CuHfN2 (P3m1) by PBEsol+DMFT -> largest persistent d-electron local moment in the paramagnet 0.020 Bohr magnetons, max. d-shell μ_inst 0.421 Bohr magnetons, QP mass enhancement 1.006
Ru2AlSi (Fm-3m), -0.5% axial strain in the [110] direction by PBEsol+DMFT -> largest persistent d-electron local moment in the paramagnet 0.056 Bohr magnetons, max. d-shell μ_inst 1.375 Bohr magnetons, QP mass enhancement 1.120